We ran transition-state theory on rev-vdW-DF2//r²SCAN+rVV10 on the reaction O-MoCl4* + HCOOH → O-MoCl3(O2CH)* + HCl (co-reactant's ligand exchange; following O-H* + MoCl5 → O-MoCl4* + HCl; the grafted Mo is bonded to one O of the surface) on SiO2(101) surface (α-cristobalite) bearing 4.9 OH/nm² as single silanols (1.63 nm² supercell) (remark: r2SCAN+rVV10 missed its lab check on barriers; a lower path may exist) and found that its log10 of the rate of crossing the barrier in s⁻¹ (from the gas at 1 Torr, per free site, 100 °C) is 0.9, its log10 of the rate of crossing the barrier in s⁻¹ (from the gas at 1 Torr, per free site, 200 °C) is 1.0, its log10 of the rate of crossing the barrier in s⁻¹ (from the gas at 1 Torr, per free site, 300 °C) is 1.0, its log10 of the rate of crossing the barrier in s⁻¹ (from the gas at 1 Torr, per free site, 400 °C) is 1.1, its log10 of the rate constant of crossing the barrier in s⁻¹ (from the adsorbed state, 100 °C) is 3.6 and its log10 of the rate constant of crossing the barrier in s⁻¹ (from the adsorbed state, 200 °C) is 5.7. We ran transition-state theory on r²SCAN+rVV10 on the reaction SiH4(g) + H* → SiH3* + H2(g) (exchange with a surface group; the molecule's Si atom gives one of its own H atoms to the leaving group, and takes the surface's) at a surface Si atom at a step's edge on H-covered Si(001)-2×1 with unrebonded SB steps (4.73 nm² cell) (remark: not checked against measurements; a lower path may exist) and found that its log10 of the rate of crossing the barrier in s⁻¹ (from the gas at 1 Torr, per free site, 400 °C) is -10.6, its log10 of the rate of crossing the barrier in s⁻¹ (from the gas at 1 Torr, per free site, 600 °C) is -6.8, its log10 of the rate of crossing the barrier in s⁻¹ (from the gas at 1 Torr, per free site, 800 °C) is -4.4 and its log10 of the rate of crossing the barrier in s⁻¹ (from the gas at 1 Torr, per free site, 1000 °C) is -2.7.